Calculated properties

Within WC, phosphorus on the sulfur site in Pd3S in Cmcm (25% P-doped) is found to have a density of states within about 0.4 eV of the Fermi level of 0.597 states/eV per atom.
A (110)-oriented surface of Ca2Mg3Y in P4/mmm (8.1 Å thin film) was studied in HISS, where its work function equals 3.31 eV.
Within DFT-r2SCAN, rhodium on the bismuth site in anti-ThCr2Si2-type La2BiO2 (1 in every 5 substituted) is found to have a density of states within about 0.4 eV of the Fermi level of 0.181 states/eV per atom.
Within DFT-PBEsol, Mo2Mn2VCo in C2/m is found to have a density of states within about 0.4 eV of the Fermi level of 1.227 states/eV per atom, a shear modulus (Hill average) of 122.8 GPa, a Young's modulus (Hill average) of 322.0 GPa, a highest zone-centre vibration of the computed cell of 369.2 cm⁻¹, an energy of mixing from Mo2Mn3Co and Mo2V3Co in the R-3m structure of -35.64 meV/atom and a Poisson's ratio (Hill average) of 0.311.
BaCaO2 in P-6m2 was studied in DFT-r2SCAN, where its volume equals 17.1 Å³/atom.
Silver on the magnesium site in BaCaMg in I4mm (1 in every 9 substituted) was studied in AM05 (remark: doubtful: it includes the strain energy of another functional's geometry), where its substitution energy equals -0.23 eV.
Within r2SCAN+rVV10, Ga2AlAs3 in P31m is found to have a calculated band gap of 1.18 eV.
Zinc on the gallium site (5-fold site) in SrPtCuGa2 in P4/nmm (6.25% Zn-doped) was studied in DFT-PBEsol, where its density of states within about 0.4 eV of the Fermi level equals 0.467 states/eV per atom.
A (11-20)-oriented surface of Rh3Cu in P-6m2 (6.7 Å thin film) was studied in r2SCAN+SOC, where its density of states within about 0.2 eV of the Fermi level equals 1.679 states/eV per atom.
Within PBEsol+D3(BJ), a sheet of epsilon-InSe in P-6m2 (1 layer) is found to have a mean electron mass of 0.17 m_e.
Within PET-OMAD-S (machine-learned potential), a neutral Nb vacancy in TiNbAlC in P-3m1 (32-atom cell, from the pure elements) is found to have a defect formation energy of 4.06 eV.
Within PBEsol+SOC, the (100) surface of Pd3Ni in I4/mmm (3.8 Å film) is found to have a surface energy of 1.94 J/m2.
Within DFT-PBEsol, the (010) surface of Ta2NbW3 in Cmmm (20.4 Å film) is found to have a surface energy of 3.07 J/m2.
Within WC, a neutral native silver interstitial in Ba5Ag2Sn in Fmmm (calculated in a cell of 32 atoms) is found to have a density of states within about 0.4 eV of the Fermi level of 0.838 states/eV per atom.
Within DFT-r2SCAN, a (100)-oriented surface of Y2Cr2CSi2 in C2/m (12.8 Å thin film) (remark: doubtful) is found to have a net moment of 0.44 μB/atom.
Within rVV10, Sb substituting for Si in Si2SSe3 in Cm (8.33% Sb) is found to have a net spin moment of the cell of 1 μB and a largest spin moment on one atom of 0.177 μB.